{"compound": "hydrolysis of the Si-Si bond in Si(SiH3)F2-SiH3 (a cluster model of silicon) in aqueous solution", "system": "3 further explicit waters, in pure water, associative path", "method": "DLPNO-CCSD(T)/CBS//B3LYP-D4 plus ωB97M-V/SMD solvation", "remark": "this method missed its lab check; the change with temperature is unreliable", "log10 of the Eyring rate per bond in s⁻¹ (80 °C, in pure water)": -2.8, "log10 of the Eyring rate per bond in s⁻¹ (160 °C, in pure water)": -1.5}
{"compound": "InGaZnO4 in the amorphous state", "system": "O atom (bonded to 1 In and 2 Ga; 3.41 Å from the defect) at an O vacancy holding one H (charge +1; as H on metal; the missing O was bonded to 1 In and 2 Zn; nearest metals Zn at 2.0 Å, In at 2.1 Å, Zn at 2.3 Å, Ga at 2.8 Å and Ga at 3.0 Å)", "method": "HSE06 on r2SCAN geometries", "remark": "such values missed their lab check; a learned potential made the glass", "quadrupole coupling C_Q of ¹⁷O [MHz]": 5.73}
{"compound": "single Ca atom on freestanding 1H-phase WS2 monolayer with two S vacancies on opposite faces at nearest sites", "method": "r2SCAN+rVV10", "remark": "this method missed its lab check", "binding energy (at its deepest site, against the free atom, positive if bound) [eV]": 3.42, "energy relative to the free atom (at the transition state for passing through) [eV]": 3.83, "energy relative to bulk Ca (at its deepest site) [eV]": -1.19, "energy relative to bulk Ca (at the transition state for passing through) [eV]": 6.07, "energy relative to an adatom on the pristine sheet (at its deepest site) [eV]": -2.21, "energy relative to an adatom on the pristine sheet (at the transition state for passing through) [eV]": 5.05}
{"compound": "single H2O inserted into amorphous In-Ga-Zn oxide (2:3:1 cation ratio) as an intact molecule or an OH pair", "method": "HISS", "remark": "a learned potential made the glass; not checked against measurements, and a related check on crystals missed", "standard deviation over sites beside voids of the energy as two hydroxyls less that as the whole molecule [eV]": 0.38}
{"compound": "addition MoOF4(g) + BH3(g) → MoH(BH2O)F4(g)", "method": "ωB97X-D3(BJ)", "Hirshfeld charge on the Mo in the first reactant [e]": 1.13, "B-H distance (reacting bond in the second reactant) [Å]": 1.20, "B-H Mayer bond order (reacting bond in the second reactant)": 0.98, "Hirshfeld charge on the B in the second reactant [e]": 0.18}
{"compound": "MoF6/C54-TiSi2(001) adsorption system with a bare substrate", "system": "coverage 0.64 per nm², intact", "method": "rev-vdW-DF2", "remark": "not checked against measurements; the slab relaxes otherwise than in r2SCAN+rVV10; partly dissociated, with a bond stretched by over 18%; the thin slab distorts; the surface is metastable, as it has a lower form; at best metastable, as a reacted form is lower in r2SCAN+rVV10; a bond of the surface opens", "adsorption energy (negative if bound) [eV]": -3.23}
{"compound": "gas-phase reaction Hf(CF3)Cl3 → HfCl3 + CF3", "method": "r2SCAN-D4//PBE0-D3(BJ)", "remark": "not checked against measurements", "bond dissociation enthalpy at 298 K [kJ/mol]": 279.9}
{"compound": "amorphous HfO2 with 6.7 OH/nm²", "system": "reaction O-[C4H12NSi]* + HfCl4 → O-HfCl3* + [C4H12NSi]Cl at a full inhibitor layer of bis(dimethylamino)dimethylsilane (bound by SiMe2(NMe2)2 + H* → SiC4H12N* + C2H7N; 1.7 per nm²), 1.19 nm² cell", "method": "optB88-vdW//r2SCAN+rVV10", "remark": "not checked against measurements; one patch of a glass that a learned potential made", "reaction energy (from the separated reactants to the adsorbed products) [eV]": -0.36, "reaction energy (from the separated reactants to the separated products) [eV]": 0.29}
{"compound": "α-AlF3(01-12) with a single AlF3 ad-unit", "system": "reaction Al(HCOO)* + 2 F* → AlF2(HCOO)(g) at the added Al atom (originally bonded to 5 F), 1.92 nm² cell", "method": "r2SCAN+rVV10", "remark": "not checked against measurements; a state may be metastable", "desorption energy of the etch product [eV]": 3.39}
{"compound": "zb-AlN:Ca,Ti with Ca on 4.17% and Ti on 4.17% of cation sites", "system": "stress-free, one quasi-random Al44Ca2Ti2N48 cell", "method": "r²SCAN", "remark": "not checked against measurements", "energy relative to the wurtzite phase [meV per formula unit]": 69.1}
{"compound": "gas-phase reaction SiH3(NEt2) + NH3 → SiH2(NH2)(NEt2) + H2", "method": "r2SCAN-D4//PBE0-D3(BJ)", "remark": "not checked against measurements; the barrier from the reactants' complex may be much higher", "activation enthalpy at 298 K (one step, from separated reactants) [kJ/mol]": 125.8}
{"compound": "Si–O bond cleavage in Si(OH)3-OTi(OH)3 (titanium silicate cluster model) by HF with H3O⁺ in aqueous solution", "system": "3 further explicit waters, etchant at 1 mol/L, its parts already together, associative path", "method": "PBE0-D3(BJ)/SMD//B3LYP-D4", "remark": "this method missed its lab check; the change with temperature is unreliable; the metal has fewer neighbors than in many solids, so may react far more easily than its film; the metal may hold too few waters; forms with a further bridge, which can be much lower, were left out", "log10 of the Eyring rate per bond in s⁻¹ (80 °C, 1 mol/L of preassociated etchant)": 5.0}
{"compound": "Mn segregated to the Σ3(110) twist grain boundary of bcc Mo", "system": "one solute atom per 0.84 nm²", "method": "GGA-PBEsol", "remark": "the same calculation in r2SCAN missed its lab check", "segregation energy from a substitutional site in bulk Mo (negative if bound) (most stable site) [eV]": -0.14}
{"compound": "Si(100)-(2×1), with one Cl on each dimer atom", "system": "Si2H6 adsorbed, 1.18 nm² cell, gas at 10 Pa", "method": "transition-state theory on HSE06-D3(BJ)//r2SCAN+rVV10", "remark": "not checked against measurements; a lower, reacted state exists", "log10 of the equilibrium fractional coverage by the intact molecule, ignoring reactions (250 °C)": -8.4}
{"compound": "amorphous sp²-BN", "system": "one NH3 molecule, at one cell's bottleneck, in a ring of 8 B and 8 N atoms, centred 1.71 Å from the nearest atom of the undisturbed glass, closest contact H to B 1.95 Å", "method": "r2SCAN+rVV10", "remark": "the glass is a bond-switching model; for the intact gas, which may also react with the glass; a lower path may be missing", "length of the hop over the barrier [Å]": 2.8, "largest net move of an atom of the glass in the hop over the barrier [Å]": 0.4, "barrier of that single hop from its shallower side (at coarser settings) [eV]": 1.34, "barrier of that single hop from its deeper side (at coarser settings) [eV]": 1.89}
{"compound": "clean (10-10) surface of AlN", "system": "surface Al atom (bonded to 3 N, and to S of the adsorbate; 0.1 Å below the adsorbate-free surface's top heavy atom) beside intact adsorbed EtSH, coverage 1.08 per nm²", "method": "r2SCAN+rVV10", "remark": "at best metastable, as a reacted form is lower", "shortest bond length Al-N [Å]": 1.79, "longest bond length Al-N [Å]": 1.87, "bond length Al-S (to the adsorbate) [Å]": 2.43}
{"compound": "Cu substituting for Al at the coincidence interface of Al-terminated θ-CuAl2(001) with two sheets of graphene", "system": "one antisite atom per 1.08 nm², matched at 3:20 surface cells, rotated by 15°, graphene strained by 3.5% and -0.4%", "method": "RPBE+D4", "remark": "not checked against measurements; an idealized interface, with no sites tried inside the graphene", "segregation energy from a substitutional site in bulk CuAl2 (negative if bound) (most stable site) [eV]": -0.08}
{"compound": "amorphous phase of In-Ga-Zn-O with 4:2:3 cation stoichiometry", "system": "In atom (neighbours O at 2.08, 2.10, 2.11 and 2.13 Å; nearest metal Zn at 3.02 Å; 4.91 Å from the defect) at an O vacancy (charge +1; the missing O was bonded to 2 In and 2 Zn; nearest metals In at 1.9 Å, Zn at 2.2 Å, In at 2.3 Å, Zn at 2.6 Å and In at 3.4 Å)", "method": "HSE06 on r2SCAN geometries", "remark": "a learned potential made the glass; this form is never the stable one in HSE06", "net s spin on the atom (in its PAW sphere) [electrons]": 0.001, "net p spin on the atom (in its PAW sphere) [electrons]": 0.001, "net d spin on the atom (in its PAW sphere) [electrons]": 0.000}
{"compound": "AlSb", "space_group": "F-43m", "system": "As on Al's site", "method": "HSE", "remark": "spin-orbit coupling matters here, and is left out; a charge may not be stable", "transition level above valence band (+2/+1) [eV]": 0.21, "transition level below conduction band (+2/+1) [eV]": 1.54}
{"compound": "the gas-phase reaction Ir(Me-amd)(CO)2 → Ir(Me-amd)(CO) + CO", "system": "Me-amd: N,N'-dimethylacetamidinate", "method": "PBE0-D3(BJ)", "remark": "not checked against measurements", "reaction enthalpy at 298 K [kJ/mol]": 292.7, "reaction entropy at 298 K and 1 bar [J/(mol K)]": 155}
{"compound": "Σ33 (118)[1-10] symmetric tilt grain boundary in fcc Cu", "method": "r2SCAN + Landauer transport", "remark": "this method missed its lab check; may include another fault beside the boundary; a lower structure may exist; may depend on the cell's size", "specific resistance [fΩ m²]": 0.109, "mean electron reflection probability [%]": 10.9, "Landauer conductance per area [×10¹⁵ S/m²]": 0.9998}
{"compound": "isolated neutral Ca–Pt diatomic system", "system": "lowest electronic state found, classical scattering by the repulsive part of the potential, Ca striking Pt at rest, by laboratory energy", "method": "scalar-relativistic r2SCAN", "remark": "not checked against measurements", "nuclear stopping cross section (at 121 eV) [eV Å²]": 142, "nuclear stopping cross section (at 362 eV) [eV Å²]": 275, "nuclear stopping cross section (at 1205 eV) [eV Å²]": 518, "nuclear stopping cross section (at 3616 eV) [eV Å²]": 820}
{"compound": "L12 scandium trialuminide", "system": "Y(Al) center", "method": "r²SCAN", "remark": "not checked against measurements", "lowest principal value of the elastic dipole (positive if it expands the crystal) [eV]": 10.9, "middle principal value of the elastic dipole (positive if it expands the crystal) [eV]": 12.3, "highest principal value of the elastic dipole (positive if it expands the crystal) [eV]": 12.3}
{"compound": "Si3N4 (amorphous, with F and NH, rearranged)", "system": "one impact of a neutral 50 eV Ar atom, incident along the normal, on a line that passes 1.77 Å from H 0.7 Å above the top and 1.30 Å from N at the top, slab at 0 K, depths below the host's highest atom, negative above it", "method": "r2SCAN molecular dynamics", "remark": "one trajectory, not a mean; a learned potential made the glass", "depth of the projectile (at 25 fs) [Å]": 0.19, "depth of the projectile (at 33.1 fs) [Å]": 0.55, "depth of the projectile (at 58.3 fs) [Å]": 0.79, "depth of the projectile (at 100.8 fs) [Å]": 0.25, "depth of the projectile (at 157.3 fs) [Å]": -1.52, "depth of the projectile (at 190.2 fs) [Å]": -2.72}
{"compound": "electron-attachment-induced cleavage of vapor-phase CHFClBr into neutral CHFCl and the atomic bromine anion", "method": "B2GP-PLYP-D3(BJ)//ωB97X-D3(BJ)", "remark": "not checked against measurements", "thermochemical threshold energy at 0 K [eV]": -0.58}
{"compound": "reaction MoOCl2(g) + e⁻ → MoCl2⁺(g) + O(g) + 2e⁻", "method": "ωB97M-V//ωB97X-D3(BJ)", "remark": "not checked against measurements", "thermochemical threshold energy at 0 K [eV]": 15.21}
{"compound": "α-aluminium oxide", "space_group": "R-3c, no. 167", "system": "Fe(Al) center, net spin 4 μB at charge +1 and 5 μB at charge 0, in a metastable form at charge +1", "method": "DD-r2SCAN + one-dimensional multiphonon theory with HSE06 coupling", "remark": "from an extrapolated curve; other routes probably dominate; such values missed their lab check badly, and real capture can be far faster", "direct multiphonon capture cross-section at 300 K (hole capture at charge 0) [cm²]": 6.4e-19}
{"compound": "gas-phase reaction LuEt3 → LuEt2 + Et", "method": "a collision-limit estimate on ωB97M-V//PBE0-D3(BJ)", "remark": "not checked against measurements", "log10 of an upper bound on the high-pressure rate constant in s⁻¹ (200 °C)": -9.6, "log10 of an upper bound on the high-pressure rate constant in s⁻¹ (300 °C)": -4.3, "log10 of an upper bound on the high-pressure rate constant in s⁻¹ (400 °C)": -0.6}
{"compound": "short-circuited TiN(111)/Pca2_1-Hf0.5Zr0.5O2(001)/TiN(111) heterostructure with each electrode terminated by its Ti plane", "system": "8 cation planes thick, ordered alloy, rock-salt TiN strained to fit the film, abrupt single-domain model, polarization counted from cubic fluorite, polarized from bottom to top, with one O vacancy between cation planes 1 and 2 from the bottom, on a site that is threefold in the bulk, one per 79 Å², neutral cell", "method": "PBEsol with a finer k-mesh on r2SCAN+rVV10 geometries", "remark": "not checked against measurements; the film became distorted at an interface", "vacancy formation energy (relative to O2 at 0 K, uncorrected) [eV]": 5.89}
{"compound": "magnesium monoxide", "space_group": "Fm-3m, no. 225", "system": "O(i) center, charge +1, spin 1/2, about C2h symmetry", "method": "r2SCAN on HSE06 geometries", "net spin on all the Mg atoms [electrons]": 0.00, "net spin on all the O atoms [electrons]": 1.00}
{"compound": "wurtzite BeO", "space_group": "P63mc", "system": "B on Be's site, charge +1, no free-carrier scattering, 1e20 defects/cm³", "method": "r2SCAN + T-matrix and Boltzmann transport", "remark": "this method missed its lab check on dopants that give free carriers; the defect's scattering is probably a little low", "mean phonon-defect scattering rate from the force-constant change alone (3 THz) [ns⁻¹]": 0.031, "mean phonon-defect scattering rate from the force-constant change alone (4 THz) [ns⁻¹]": 0.13, "mean phonon-defect scattering rate from the force-constant change alone (6 THz) [ns⁻¹]": 1.1, "mean phonon-defect scattering rate from the force-constant change alone (8 THz) [ns⁻¹]": 5.0, "mean phonon-defect scattering rate from the force-constant change alone (12 THz) [ns⁻¹]": 42, "mean phonon-defect scattering rate from the force-constant change alone (16 THz) [ns⁻¹]": 100}
{"compound": "gaseous HfF2⁻", "system": "anion of: hafnium difluoride", "method": "ωB97M-V//ωB97X-D3(BJ)", "ground-state spin multiplicity": 2}